Computed values

formula; symmetry; case; method; remark; result
D019 InTi₃; P6₃/mmc; -; SCAN; doubtful: it includes the strain energy of another functional's geometry; heat of formation -0.23 eV atom⁻¹
hexagonal PdBaO₃; P6₃mc; -2.4% uniaxial strain parallel to [112̄0]; r²SCAN; without LO-TO splitting; highest optical phonon frequency at Γ 608 cm⁻¹
rhombohedral RhGaF₆; R3̄; -; HSE; -; lowest zone-centre optic mode frequency (negative when imaginary) 144.2 cm⁻¹
orthorhombic InTa₃; Cmmm; -; r2SCAN+SOC; -; heat of formation 0.05 eV atom⁻¹
tetragonal Ag₂Nb₃; I4/mmm; -; HSE; without LO-TO splitting; highest optical phonon frequency at Γ 255 cm⁻¹
tetragonal SnPt₂Ti₂Si; P4̄m2; -; LAK; -; theoretical bandgap energy 1.05 eV
rhombohedral Hg₅S₃SeTe; R3m; -; Stillinger-Weber (force field); -; mean atomic volume 27.2 Å³ per atom
RuCoNiAl3; P4mm; -; PBEsol+DMFT; -; theoretical bandgap energy 0.00 eV